Computed values

Task: estimate the r2SCAN on HSE06 geometries result for the Mg_Al-Mg_Al complex in 2H-aluminum nitride (charge +1, spin 3/2, about C1 symmetry, nucleus: Mg with 4 N at 1.97 to 2.13 Å, part of the defect, 2.05 Å from the atom with the most spin).
Answer: quadrupole coupling eQVzz/h of ²⁵Mg -12.6 MHz and net spin on the atom (in its Voronoi cell) 0.037 electrons

Task: estimate the DD-PBE0 on HSE06 geometries result for the Va_O-N_O complex in rock-salt magnesia (charge 0, spin 1/2, about C2v symmetry, nucleus: Mg with 5 O at 2.02 to 2.10 Å, 3.12 Å from the atom with the most spin, mean of 2 alike).
Answer: quadrupole coupling eQVzz/h of ²⁵Mg 6.18 MHz and net spin on the atom (in its Voronoi cell) 0.126 electrons

Q: What does DD-PBE0 on HSE06 geometries give for Mg on Al's site next to Mg on Al's site in α-Al2O3 (space group R-3c) (charge -1, spin 1/2, about C1 symmetry, nucleus: Mg with 6 O at 1.95 to 2.06 Å, part of the defect, 2.02 Å from the atom with the most spin)?
A: The quadrupole coupling eQVzz/h of ²⁵Mg is 6.35 MHz and the net spin on the atom (in its Voronoi cell) is -0.002 electrons.

Q: What does DFT-HSE06 give for La on Hf's site next to Mg on Hf's site in HfZrO4 (space group Pc) (polar orthorhombic phase, Hf and Zr in alternate (001) planes, charge 0, spin 1/2, about C1 symmetry, nucleus: Mg with 6 O at 2.00 to 2.27 Å, part of the defect, 3.09 Å from the atom with the most spin) (remark: a lower, rearranged state exists)?
A: The quadrupole coupling eQVzz/h of ²⁵Mg is 9.44 MHz, the field-gradient asymmetry η is 0.28 and the net spin on the atom (in its Voronoi cell) is 0.001 electrons.

Q: What does PBEsol on HSE06 geometries give for the S_C-Mg_C complex in carbon (C) (space group Fd-3m) (charge +1, spin 1/2, about C3v symmetry, nucleus: Mg with 9 C at 1.82 to 2.24 Å and 1 S at 2.16 Å, part of the defect, 1.82 Å from the atom with the most spin)?
A: The quadrupole coupling eQVzz/h of ²⁵Mg is 24.1 MHz and the net spin on the atom (in its Voronoi cell) is 0.053 electrons.

Task: estimate the DFT-HSE06 result for the Mg_Si-Be_Si complex in 4H-silicon carbide (4H polytype, charge -1, spin 1/2, on the hexagonal site of Si and the hexagonal site of Si, about C1 symmetry, nucleus: Mg with 4 C at 2.06 to 2.19 Å, part of the defect, 2.17 Å from the atom with the most spin) (remark: may be spin-contaminated).
Answer: quadrupole coupling eQVzz/h of ²⁵Mg -15.0 MHz, field-gradient asymmetry η 0.54, net spin on the atom (in its Voronoi cell) 0.079 electrons, net s spin on the atom (in its PAW sphere) -0.003 electrons, net p spin on the atom (in its PAW sphere) 0.025 electrons and net d spin on the atom (in its PAW sphere) 0.009 electrons